Simulation summary

(111) surface of germanium with every outermost atom terminated by a single hydrogen atom, etch step (*Ge)SiH2F + HF(g) + H2O(g) → *GeH + H2O(g) + SiH2F2(g) (HF breaking the last Si-Ge back bond, with H2O as the proton's relay), cell area 1.25 nm²
functional: r2SCAN+rVV10
length of the new Ge-H bond in the product: 1.54 Å

antipolar orthorhombic Pbca Hf0.5Zr0.5O2 with a gadolinium cation fraction of 12.5% and a compensating oxygen-vacancy concentration of 3.12% of O sites, film constrained in plane to the (001) net of the polar phase, biaxially strained by 0%, own lowest-energy orientation, alloy modeled by one Hf14Zr14Gd4O62 SQS
functional: r²SCAN
remark: not checked against measurements
energy relative to the polar Pca21 film: 1.0 meV per formula unit

Si2CN4 in Aea2, antimony dopant on a carbon site (Sb_C)
functional: G0W0 from r2SCAN + r2SCAN relaxation energies
remark: an unsure finite-size correction; the carriers may be the host's own; a charge may not be stable; the host's gap may be too narrow; not converged with the cell's size; not checked against measurements
transition level above valence band (-2/-3): 5.64 eV

2-atom magnesium nucleus on the clean GaN(10-10) surface, best structure from the search, no reaction with the substrate
functional: r2SCAN+rVV10
remark: this method missed its lab check; the intact adatom is only metastable
binding energy per atom against isolated adatoms (positive if bound): 0.01 eV
energy to detach one atom as an isolated adatom: 0.03 eV

Au in Fm-3m, Cr_Au at the 60° 1/2⟨110⟩ dislocation, dislocation with b = 1/2⟨110⟩ lying along ⟨110⟩ in the (111) slip plane, defect–image distance 8.7 Å along the line
functional: r2SCAN on PBEsol geometries
remark: this method missed its lab check in other metals; only the best place tried, as it's hardly bound or is repelled
binding energy to the dislocation (positive if they attract): 0.00 eV

Ge vacancy near the SiO2/Si0.75Ge0.25(001) interface (Si0.75Ge0.25 strained to Si), 2.1 Å into Si0.75Ge0.25 from interface 1, local environment 1 Ge + 3 Si
functional: r²SCAN
remark: one site in one model; the defect moves or rebonds away from this site; includes a wider rearrangement of the stack; its rebonding leaves an atom further out short of a bond; the same calculation in HSE06 missed its lab check
effective correlation energy U (charge 0): 0.55 eV
effective correlation energy U (charge -1): 0.67 eV

α-cristobalite SiO2(101) with 4.9 single silanols per nm², C atom (in C2H7GaN; bonded to 3 H and C) of the adsorbed product of the step O-GaEt2* + NH3 → O-GaEt(NH2)* + C2H6 (earlier: GaEt3 binds at O-H and loses Et as C2H6), coverage 0.61 per nm²
functional: r2SCAN on r2SCAN+rVV10 geometries
remark: the product may have lower forms
Bader charge of C (ground state): 0.01 e
Bader charge of C (with the core hole, counting its charge): -1.06 e
adsorbate's gain of Bader electrons with the core hole (which overstates the charge transfer): 0.08

breaking of the silicon–silicon bond in SiH2F-SiH3 (a molecular model of silicon) by the F⁻ anion with the NH4⁺ cation in water, 3 extra explicit H2O, [preassociated etchant] = 1 M, associative mechanism
functional: ωB97M-V/SMD//B3LYP-D4
remark: this method missed its lab check
electronic energy of the reactant complex relative to the separated reactants: -34.5 kJ/mol
electronic energy of the first intermediate relative to the separated reactants (adduct): -62.2 kJ/mol
electronic energy of the second transition state relative to the separated reactants (Si-O forms and Si-Si breaks): 14.7 kJ/mol
electronic energy of the second intermediate relative to the separated reactants (with the bond broken and a new group on the center): -8.6 kJ/mol
electronic energy of the third transition state relative to the separated reactants (2 H transfers): 11.5 kJ/mol
electronic energy of the product complex relative to the separated reactants: -165.9 kJ/mol

the reaction Al(dmap)* → Al* + dmap* on Al-terminated θ-CuAl2(001) precovered with 2.7 dmap per nm², 1.83 nm² cell, dmap: 1-dimethylamino-2-propoxide
functional: optB88-vdW//rev-vdW-DF2
remark: the same calculation in rev-vdW-DF2 missed its lab check on clean surfaces' barriers; the layer rearranges into a higher form than its reference, and a lower one may exist; the search may have missed a lower arrangement of the layer; only an estimate, as no saddle converged; it binds differently on the clean surface; the clean surface's cell may differ in width; the clean surface's value is doubtful
energy of the transition state less that on the clean surface, both relative to the gas: 1.64 eV

the aqueous cleavage of the Si-Ge bond of SiH3-GeH3 (a cluster model of SiGe) by HF with H3O⁺, 3 further explicit waters, etchant at 1 mol/L, its parts already together, direct path with no adduct
functional: ωB97M-V/C-PCM//B3LYP-D4
remark: this method missed its lab check; ωB97M-V's barriers for Ge and SiGe are far above those from measured etch rates
Gibbs energy barrier at 25 °C (largest rise from the reactants or any minimum reached first): 142.0 kJ/mol
log10 of the Eyring rate per bond in s⁻¹ (25 °C, 1 mol/L of preassociated etchant): -12.1

non-crystalline In-Zn oxide of metal composition In:Zn = 5:1, O atom (neighbours In at 2.10 Å (which has 5 O), In at 2.13 Å (6 O), Zn at 2.14 Å (5 O), In at 2.18 Å (5 O)), pristine, quenched model 7, 1 eV broadening, energies calibrated against the measured ZnO peak
functional: LAK with a full core hole on r2SCAN geometries
remark: such values missed their lab check; a learned potential made the glass
onset of the O K-edge absorption (where the cross-section reaches 0.25 Mb): 531.49 eV
centroid of the O K-edge absorption (over 528 to 548 eV): 538.71 eV
peak energy of the O K-edge absorption (1st of 4 peaks): 532.8 eV
peak energy of the O K-edge absorption (2nd of 4 peaks): 536.4 eV
peak energy of the O K-edge absorption (3rd of 4 peaks): 539.7 eV
peak energy of the O K-edge absorption (4th of 4 peaks): 546.7 eV

hydroxylated monoclinic HfO2(001), with 7.6 bridging OH per nm², then modified (OH replaced by Br: 0.9 per nm²), recoil ejection of HfBr from the surface, center-of-mass impulse on HfBr along the outward normal, with its Hf atom 2.44 Å below the highest atom and 6 Hf-O bonds to the substrate, cell area 1.06 nm², T = 0 K
functional: r²SCAN
remark: not checked against measurements
frozen-atom removal energy (to take neutral HfBr far away with every atom frozen): 21.83 eV

vacant oxygen site near the boundary between amorphous SiO2 and the (-201) face of β-phase Ga2O3, 1.3 Å from interface 2 in a-SiO2, coordinated by 2 Si
functional: HSE
remark: one site in one model; a metastable level; this method missed its lab check
transition level above valence band of β-Ga2O3 (+2/+1): 3.77 eV
transition level below conduction band of β-Ga2O3 (+2/+1): 0.42 eV
transition level above valence band of amorphous SiO2 (+2/+1): 4.17 eV
transition level below conduction band of amorphous SiO2 (+2/+1): 3.31 eV
transition level above valence band of β-Ga2O3 (+1/0): 2.84 eV
transition level below conduction band of β-Ga2O3 (+1/0): 1.35 eV

H interstitial near the SiO2–Si(001) interface, 0.4 Å inside a-SiO2 from interface 1, coordinated by 1 O (q = +1) or 1 Si (q = -1)
functional: HSE
remark: one site in one model; this method missed its lab check
transition level above valence band of Si (+1/-1): 0.84 eV
transition level below conduction band of Si (+1/-1): 0.29 eV
transition level above valence band of amorphous SiO2 (+1/-1): 4.44 eV
transition level below conduction band of amorphous SiO2 (+1/-1): 3.03 eV

Al(CH3)Cl* dissociation to Al(CH3)* + Cl* at the (111) surface of nickel
functional: r2SCAN+rVV10//rev-vdW-DF2
remark: this method puts whole depositions too far uphill
reaction energy (each species adsorbed separately): -0.28 eV

non-crystalline Ga-Zn oxide of metal composition Ga:Zn = 1:2, O atom (bonded to 1 Ga and 2 Zn; 1.84 Å from the defect) at interstitial H (charge +1; as a hydroxyl; nearest metals Zn at 2.4 Å, Zn at 2.4 Å, Zn at 2.4 Å, Ga at 2.6 Å and Zn at 2.8 Å)
functional: r²SCAN
remark: such values missed their lab check; a learned potential made the glass; includes a lasting rearrangement of the glass; the sign means little, as η is near 1
quadrupole coupling C_Q of ¹⁷O: 2.23 MHz
field-gradient asymmetry η: 0.97

clean β-Ga2O3(010) surface, reaction GaCl3* + PEt3(g) → GaCl3(PEt3)* at a top Ga atom (originally bonded to 3 O), 1.37 nm² supercell
functional: HSE06-D3(BJ)//r2SCAN+rVV10
remark: not checked against measurements; a state may be metastable; the surface is metastable, as it has a lower form
reaction energy of the ligand's uptake: -1.29 eV

monolayer H-MoTe2 on a polar monolayer of α-In2Se3-type Ga2S3, 1×1 on 1×1 cells, the polar layer strained to fit, the polar layer's dipole away from H-MoTe2, which lies on its sixfold side
functional: rev-vdW-DF2
remark: not checked against measurements; sensitive to the choice of valence shells
interlayer binding energy: 21.37 meV/Å²
interlayer spacing between the facing atomic planes: 3.200 Å

a-In–Ga–Zn–O with cation ratio In:Ga:Zn = 4:1:1, In atom (neighbours O at 2.03, 2.08, 2.08 and 2.08 Å; nearest metal Zn at 3.02 Å; 2.51 Å from the defect) at an O vacancy with one H 4.0 Å away (charge 0; as H on metal; the missing O was bonded to 3 In and 1 Ga; the metals nearest to the vacant site are In at 1.8 Å, In at 1.9 Å, In at 2.5 Å, In at 3.3 Å and In at 3.4 Å)
functional: LAK on r2SCAN geometries
remark: not checked against measurements; a learned potential made the glass; it may ionize in a larger cell; the isotropic part lacks core polarization; this form is never the stable one in HSE06
isotropic ¹¹⁵In hyperfine coupling: 27.4 MHz
principal ¹¹⁵In hyperfine value (smallest in size): 25.2 MHz
principal ¹¹⁵In hyperfine value (middle in size): 27.3 MHz
principal ¹¹⁵In hyperfine value (largest in size): 29.6 MHz

zinc-blende GaP in F-43m, Si on Ga's site next to interstitial H, charge 0, C3v symmetry, local vibrational mode: the 3rd highest of 4, 2-fold degenerate
functional: r²SCAN
isotope shift of the harmonic wavenumber (³⁰Si in place of ²⁸Si at the defect's Si): -8.9 cm-1

a-In–Ga–Zn–O with cation ratio In:Ga:Zn = 3:1:2, O atom (of a hydroxyl; neighbours Zn at 1.99 Å (which has 4 O), In at 2.16 Å (6 O), Ga at 2.30 Å (5 O); H at 0.973 Å; 0.97 Å from the defect) at interstitial H (charge +1; as a hydroxyl; nearest metals Zn at 2.5 Å, In at 2.7 Å, Ga at 2.8 Å, Ga at 3.0 Å and In at 3.1 Å), 1 eV line broadening, absolute energy scale set by the measured peak of ZnO
functional: LAK with a full core hole on r2SCAN geometries
remark: not checked against measurements; a learned potential made the glass; the structure isn't a minimum in HSE06
peak cross-section of the O K-edge absorption (the only peak): 1.48 Mb

alpha-Al2O3 in R-3c, Ga on Al's site next to interstitial H, net spin 0 μB at charge -1 and 1 μB at charge -2
functional: DD-r2SCAN + one-dimensional multiphonon theory with HSE06 coupling
remark: from an extrapolated curve; such values missed their lab check badly, and real capture can be far faster
direct multiphonon capture cross-section at 300 K (electron capture at charge -1): 9e-17 cm²

V at the Σ11 (113)[1-10] symmetric tilt grain boundary in fcc Rh, one solute atom per 0.84 nm²
functional: GGA-PBEsol
remark: only its sign in r2SCAN was checked against measurements
Rice-Wang change in the work of separation per solute atom (negative if embrittling) (solute at its most stable site on either fracture surface): -0.08 eV

zinc-blende BN, titanium dopant on a boron site (Ti_B), overall spin moment 0 μB when the defect charge is +1, 1 μB when it is 0
functional: HSE
remark: from an extrapolated curve; such barriers missed their lab check, and real ones can be far lower
classical capture barrier from the configuration-coordinate curves (electron capture at charge +1): 1.84 eV